Computed values

According to HSE, Ti3Ru3IrPt2Sn3 (space group Imm2) (remark: doubtful: the average over energy may be far from the value at the Fermi level itself, and can even change the other way) has a density of states within about 0.4 eV of the Fermi level of 0.226 states/eV per atom.

At the HSE03 level, SrMoO$_3$ (space group Imma) shows a density of states within about 0.4 eV of the Fermi level of 0.323 states/eV per atom.

At the rev-vdW-DF2 level, Mg$_3$HfRh$_8$ (space group P3m1) shows a density of states within about 0.4 eV of the Fermi level of 0.727 states/eV per atom.

At the r²SCAN level, PtAlO$_4$ (space group Cmmm) shows a density of states within about 0.4 eV of the Fermi level of 0.392 states/eV per atom and an energy relative to the I41md order of 17.07 meV/atom.

According to GGA-PBEsol, Y$_6$Ru$_4$ZnCd (space group P4/mmm) (P = 2 GPa) has a density of states within about 0.4 eV of the Fermi level of 0.613 states/eV per atom.

At the LDA level, Zr4Co7Ge6 (space group Im-3m) shows a density of states within about 0.4 eV of the Fermi level of 0.570 states/eV per atom.

At the r2SCAN+SOC level, Mg2Sc2Pd3Pt9 (space group Cm) (Cm order with 42% unlike pairs) shows a density of states within about 0.4 eV of the Fermi level of 0.743 states/eV per atom.

At the HSE level, FeCo$_3$Ni$_3$ (space group P6$_3$/m) (-1.2% isotropic strain within the (0001) plane) shows a density of states within about 0.4 eV of the Fermi level of 0.363 states/eV per atom, a spin polarisation near the Fermi level of -42.07 % and a largest spin moment on one atom of 3.215 μB.

According to GGA-PBEsol, MnAl$_2$Ge (space group Cmcm) (NSP calculation) (remark: doubtful: the average over energy may be far from the value at the Fermi level itself, and can even change the other way) has a density of states within about 0.4 eV of the Fermi level of 0.591 states/eV per atom.

According to rMS-RPBEl, Ge$_3$Si$_2$C (space group P3m1) (P = 4 GPa) has a density of states within about 0.4 eV of the Fermi level of 0.117 states/eV per atom.

According to LDA, HfTi3Se8 (space group C2/m) has a density of states within about 0.4 eV of the Fermi level of 0.299 states/eV per atom.

According to GGA-PBEsol, In$_7$Pb$_5$ (space group Pmm2) (+0.75% isotropic strain within the (001) plane) has a density of states within about 0.4 eV of the Fermi level of 0.470 states/eV per atom and a mean in-plane stress, positive in tension of 0.369 GPa.

At the r2SCAN+rVV10 level, Ba$_4$Hf$_3$TiO$_{11}$ (space group P4mm) shows a density of states within about 0.4 eV of the Fermi level of 0.234 states/eV per atom.

At the GGA-PBEsol level, RhGa$_2$O$_6$ (space group Pnnm) shows a density of states within about 0.4 eV of the Fermi level of 0.564 states/eV per atom.

At the rVV10 level, C$_{16}$H$_4$I$_4$Sb$_4$ (space group P$\bar{1}$) (P = 1.5 GPa) shows a density of states within about 0.4 eV of the Fermi level of 0.071 states/eV per atom.

At the LDA level, VAu$_3$ (space group Pm$\bar{3}$m) (parallel spins) shows a density of states within about 0.4 eV of the Fermi level of 1.075 states/eV per atom, a spin polarisation near the Fermi level of 49.47 % and a largest spin moment on one atom of 2.450 μB.